## He + Te system (two neutral atoms in free space), lowest-energy electronic solution found
scalar-relativistic r2SCAN results
highest occupied orbital energy (2.4 Å apart): -5.41 eV
highest occupied orbital energy (2.6 Å apart): -5.44 eV
highest occupied orbital energy (2.8 Å apart): -5.45 eV
highest occupied orbital energy (3 Å apart): -5.47 eV

## amorphous SiO2 bearing 4.1 OH groups per square nanometer, C atom (bonded to 3 H and Al) of intact adsorbed AlMeCl2, coverage = 0.69/nm2
r2SCAN on r2SCAN+rVV10 geometries results
remark: one small patch, and a learned potential made the glass; the surface is metastable, as it has a lower form
Bader charge of C (ground state): -0.76 e
Bader charge of C (with the core hole, counting its charge): -1.38 e
adsorbate's gain of Bader electrons with the core hole (which overstates the charge transfer): 0.06

## amorphous InGaZnO4 quenched at 270 K/ps, O atom (bonded to 2 In and 2 Zn; 3.57 Å from the defect) at an O vacancy holding one H (charge +1; as H on metal; the missing O was bonded to 1 In, 1 Ga and 2 Zn; nearest metals Ga at 1.9 Å, In at 2.2 Å, Zn at 2.3 Å, Zn at 2.5 Å and Zn at 3.6 Å)
r2SCAN results
remark: not checked against measurements; a learned potential made the glass; includes a lasting rearrangement of the glass; without the cell's charged background, about 0.2 eV higher per unit of positive charge; with the core hole its sign may differ
initial-state O 1s binding-energy shift (relative to its element's mean in the defect-free film): -0.26 eV
initial-state O 1s binding-energy shift (relative to the same atom without the defect): -0.24 eV

## gas-phase reaction e + CoOI → CoI + O⁺ + 2e
B2GP-PLYP-D3(BJ)//ωB97X-D3(BJ) results
remark: not checked against measurements
thermochemical threshold energy at 0 K: 17.70 eV